With harmonic transition-state theory on rev-vdW-DF2, we obtain for *NH2NH → *NHNH + *H over Mo(321) (remark: this method missed its lab check on barriers) a log10 k_f(200 °C) in s⁻¹ of 6.8, a log10 k_f(300 °C) in s⁻¹ of 8.0, a log10 k_f(400 °C) in s⁻¹ of 8.8 and a log10 of the reverse rate constant in s⁻¹ at 300 °C, per site at unit coverages of -0.3.
Calculations on the dissociation step *RuO(C2H4)F3 → *RuOF3 + *C2H4 on the (0001) facet of Ru with harmonic transition-state theory on r2SCAN+rVV10//rev-vdW-DF2 (remark: the same calculation in rev-vdW-DF2 missed its lab check on barriers; only an estimate, as no saddle converged; further bonds break past the saddle) yield a log10 k_f(200 °C) in s⁻¹ of 9.5, a log10 k_f(300 °C) in s⁻¹ of 10.2, a log10 k_f(400 °C) in s⁻¹ of 10.6 and a log10 of the reverse rate constant in s⁻¹ at 300 °C, per site at unit coverages of 5.3.